* PbBrF (space group P-6m2): r2SCAN formation energy -1.8 eV per atom
* V4AuAlC2 (space group P-6m2): r2SCAN formation energy -0.5 eV per atom